Simulation summary

Within hybrid DFT (HSE06), TbH2Br (space group R-3m, No. 166) (remark: 4f levels left out) is found to have a calculated least direct gap of 2.69 eV.
GaBe2CuTe4 (space group I-4, No. 82) was studied in DFT (r2SCAN), where its volume equals 24.8 Å³/atom.
Within a search for surface states (r2SCAN), Zn2SrAs2 (space group P-3m1, No. 164) is found to have a calculated reach of empty surface states into the gap of 0.00 eV, a calculated reach of filled surface states into the gap of 0.00 eV and a calculated part of the gap that surface states fill of 0.00 eV.
V2GdO4 (space group I41/amd, No. 141) was studied in r2SCAN+rVV10, where its shear modulus equals 77 GPa and its Young's modulus equals 204 GPa.
Be8TiSi7As4P12 (space group P1, No. 1) was studied in hybrid DFT (HSE06), where its energy of formation equals -0.40 eV/atom.
Within DFT (r2SCAN), V15WC8 (space group Cm) is found to have a volume of 10.9 Å³/atom.
CuTbPbSe3 (space group Pnma, No. 62) was studied in r2SCAN+rVV10, where its bulk modulus equals 56 GPa.
Ta4Ba3O12 (space group Im-3m, No. 229) was studied in r2SCAN+rVV10, where its bulk modulus equals 209 GPa.
Within DFT (r2SCAN), α-MoMnO4 (space group C2/m, No. 12) is found to have a density of 4.21 g/cm³, an energy above competing phases of 23 meV/atom and a cohesive energy of 5.51 eV/atom. Experimentally, it has a density of 4.05 g/cm³ (α, 297 K, pycnometry).
Within DFT (r2SCAN), a (100) slab of Ru2LaB2 (space group Fddd, No. 70) is found to have a surface energy of 1.94 J/m2.
Zr5ScN6 (space group C2/m, No. 12) was studied in DFT (r2SCAN), where its volume equals 11.9 Å³/atom.
Within the study of adsorption in HSE06 (starting from r2SCAN's structures), a (010) slab of VKOF4 (space group P21/c, No. 14) is found to have an adsorption energy of CO by HSE06 of -0.11 eV.
Nb3InO9 (space group P21/m, No. 11) was studied in r2SCAN+rVV10, where its volume equals 11.9 Å³/atom.
Within r2SCAN+rVV10, Al2MgSiN4 (space group Pmn21, No. 31) is found to have a density of 3.22 g/cm³, an energy above competing phases of 4 meV/atom and a cohesive energy of 5.71 eV/atom.
Within hybrid DFT (HSE06), ordered AlAs0.5P0.5 (space group P-4m2, No. 115) is found to have a calculated least direct gap of 2.13 eV, a calculated band gap with spin-orbit coupling of 1.82 eV, a density of 3.06 g/cm³ and an energy above competing phases of 8 meV/atom.
Within r2SCANh, Ag16Zn8TiSi7O32 (space group P1) is found to have a density of 5.97 g/cm³ and an energy above competing phases of 11 meV/atom.